Simulation summary

the gas-phase protolysis Ti(N(CH3)2)2Cl2 + N2H4 → Ti(N(CH3)2)2(NH2NH)Cl + HCl; PW6B95-D3(BJ)//ωB97X-D3(BJ) (remark: the same calculation in ωB97M-V missed its lab check on transition metals' reaction enthalpies); Δ_rH(298 K): 58.1 kJ/mol
gas-phase silylation reaction AlCl3 + Si2Cl6 → Al(SiCl3)Cl2 + SiCl4; PW6B95-D3(BJ)//ωB97X-D3(BJ) (remark: not checked against measurements); Δ_rH(298 K): 53.7 kJ/mol
the gas-phase ligand exchange TiH3F + SiH4 → TiH4 + SiH3F; PW6B95-D3(BJ)//ωB97X-D3(BJ) (remark: not checked against measurements); Δ_rH(298 K): 122.7 kJ/mol
Al(C2H5)3 + CH3C(O)OH → Al(CH3C(O)O)(C2H5)2 + C2H6 (protonolysis, gas phase); PBE0-D3(BJ)//ωB97X-D3(BJ); Δ_rH(298 K): -225.7 kJ/mol
protolytic elimination of HBr from Ta(OH)2Br3 + H2O to form Ta(OH)3Br2 in the gas phase; PW6B95-D3(BJ)//ωB97X-D3(BJ) (remark: the same calculation in ωB97M-V missed its lab check on transition metals' reaction enthalpies); Δ_rH(298 K): 3.9 kJ/mol
gas-phase ligand exchange between Sn(C2H5)Cl3 and Zn(C2H5)2 to form Sn(C2H5)2Cl2 and Zn(C2H5)Cl; PW6B95-D3(BJ)//ωB97X-D3(BJ) (remark: not checked against measurements); Δ_rH(298 K): -80.3 kJ/mol
protolytic elimination of CH4 from Ga(CH3)(OH)2 + H2O to form Ga(OH)3 in the gas phase; r2SCAN-D4//ωB97X-D3(BJ); Δ_rH(298 K): -61.0 kJ/mol
protolytic elimination of HBr from BBr3 + CH3CH(CH3)OH to form BBr2OCH(CH3)2 in the gas phase; PW6B95-D3(BJ)//ωB97X-D3(BJ); Δ_rH(298 K): -83.2 kJ/mol
gas-phase metathesis CpNi(C₃H₅) + SiCl4 → CpNiCl + SiCl3CH2CHCH2; PW6B95-D3(BJ)//ωB97X-D3(BJ) (remark: not checked against measurements); Δ_rH(298 K): -6.0 kJ/mol
Ir(hfac)(CO)2 + CH4 → IrH(hfac)(CH3)(CO)2 (gas phase, oxidative addition), hfac: hexafluoroacetylacetonate; PW6B95-D3(BJ)//ωB97X-D3(BJ) (remark: the same calculation in ωB97M-V missed its lab check on transition metals' reaction enthalpies); Δ_rH(298 K): 61.1 kJ/mol
gas-phase reaction cyclo[CH2CH2CHCHCHCHCHCH] → cyclo[CH2CHCHCHCHCHCHCH] + H; PBE0-D3(BJ); Δ_rH(298 K): 220.7 kJ/mol; entropy of reaction at 298 K and 1 bar: 116 J/(mol K)
HfCl4 + CH3CH(CH3)OH → Hf(CH3CH(CH3)O)Cl3 + HCl (protonolysis, gas phase); r2SCAN-D4//ωB97X-D3(BJ) (remark: the same calculation in ωB97M-V missed its lab check on transition metals' reaction enthalpies); Δ_rH(298 K): -8.6 kJ/mol
gas-phase protolysis Si(CH3)3(N(CH3)2) + CH3CH2OH → Si(CH3)2(N(CH3)2)(OCH2CH3) + CH4; ωB97M-V//ωB97X-D3(BJ); Δ_rH(298 K): -121.5 kJ/mol; ΔG_rxn (100 °C, 1 bar): -110.2 kJ/mol; ΔG_rxn (200 °C, 1 bar): -106.3 kJ/mol; ΔG_rxn (300 °C, 1 bar): -102.1 kJ/mol; ΔG_rxn (400 °C, 1 bar): -97.8 kJ/mol
gas-phase ligand exchange between WOCl4 and In(CH3)3 to form WO(CH3)Cl3 and In(CH3)2Cl; PW6B95-D3(BJ)//ωB97X-D3(BJ) (remark: not checked against measurements); Δ_rH(298 K): -60.1 kJ/mol
protolytic elimination of HCl from SiHCl3 + (CH3)3CNH2 to form SiHCl2NHC(CH3)3 in the gas phase; CCSD(T)//ωB97X-D3(BJ); Δ_rH(298 K): 14.0 kJ/mol
gas-phase silylation reaction In(CH3)3 + Si2Cl6 → In(SiCl3)(CH3)2 + SiCl3CH3; ωB97M-V//ωB97X-D3(BJ) (remark: not checked against measurements); Δ_rH(298 K): -83.4 kJ/mol; ΔG_rxn (100 °C, 1 bar): -84.2 kJ/mol; ΔG_rxn (200 °C, 1 bar): -84.8 kJ/mol; ΔG_rxn (300 °C, 1 bar): -85.5 kJ/mol; ΔG_rxn (400 °C, 1 bar): -86.2 kJ/mol
protolytic elimination of HBr from Sc(CH3O)2Br + CH3OH to form Sc(CH3O)3 in the gas phase; PBE0-D3(BJ)//ωB97X-D3(BJ) (remark: the same calculation in ωB97M-V missed its lab check on transition metals' reaction enthalpies); Δ_rH(298 K): 52.5 kJ/mol
gas-phase abstraction Cu(hfac)(vtms) + OH → Cu(Si(CH2)(CH3)2(CHCH2))(hfac) + H2O, hfac: hexafluoroacetylacetonate, vtms: vinyltrimethylsilane, SiC5H12; PBE0-D3(BJ)//ωB97X-D3(BJ) (remark: the same calculation in ωB97M-V missed its lab check on transition metals' reaction enthalpies); Δ_rH(298 K): -65.4 kJ/mol
protolytic elimination of HCl from TaCl5 + PH3 to form Ta(PH2)Cl4 in the gas phase; r2SCAN-D4//ωB97X-D3(BJ) (remark: the same calculation in ωB97M-V missed its lab check on transition metals' reaction enthalpies); Δ_rH(298 K): 85.4 kJ/mol
protolytic elimination of HCl from MoCl4 + CH3CH2OH to form Mo(CH3CH2O)Cl3 in the gas phase; r2SCAN-D4//ωB97X-D3(BJ) (remark: the same calculation in ωB97M-V missed its lab check on transition metals' reaction enthalpies); Δ_rH(298 K): 8.2 kJ/mol
protolytic elimination of HCl from NiCl2 + CH3CH2OH to form Ni(CH3CH2O)Cl in the gas phase; PBE0-D3(BJ)//ωB97X-D3(BJ) (remark: the same calculation in ωB97M-V missed its lab check on transition metals' reaction enthalpies); Δ_rH(298 K): 51.0 kJ/mol
oxidative addition reaction MoCl4 + GeH4 → MoH(GeH3)Cl4 in the gas phase; PBE0-D3(BJ)//ωB97X-D3(BJ) (remark: the same calculation in ωB97M-V missed its lab check on transition metals' reaction enthalpies); Δ_rH(298 K): 113.5 kJ/mol
gas-phase ligand-exchange reaction Ta(N(CH3)2)5 + BH3 → TaH(N(CH3)2)4 + BH2N(CH3)2; PBE0-D3(BJ)//ωB97X-D3(BJ) (remark: not checked against measurements); Δ_rH(298 K): -109.2 kJ/mol
gas-phase ligand exchange between TaI5 and SiCl4 to form TaClI4 and SiCl3I; r2SCAN-D4//ωB97X-D3(BJ) (remark: not checked against measurements); Δ_rH(298 K): 1.0 kJ/mol